[ωB97M-V/SMD//B3LYP-D4 with no outer waters] the aqueous conversion of [Zr(HPO4)(OH)(H2O)4]⁺ (pentagonal bipyramidal, singlet, ligand bound by 2 phosphoryl O, protonated at phosphoryl O) to [Zr(H2PO4)(OH)2(H2O)4]⁺ (pentagonal bipyramidal, singlet, ligand bound by 1 phosphoryl O, protonated at phosphoryl O ×2), balanced by liquid water; ligand, in any protonation state: phosphate (remark: not checked against measurements): ΔG° at 25 °C = 14.1 kJ/mol
[ωB97M-V/SMD//B3LYP-D4 with no outer waters] the aqueous conversion of [VO(HPO4)(H2O)4] (distorted octahedral, doublet, ligand bound by 1 phosphoryl O, protonated at phosphoryl O) to [VO(HPO4)(H2O)2] (square pyramidal, doublet, ligand bound by 2 phosphoryl O, protonated at phosphoryl O), balanced by liquid water; ligand, in any protonation state: phosphate (remark: not checked against measurements): ΔG° at 25 °C = -5.8 kJ/mol